{"compound": "SnS2", "system": "sheet, two layers, parallel, S over Sn", "method": "PBEsol+D3", "VBM depth below vacuum [eV]": 6.8}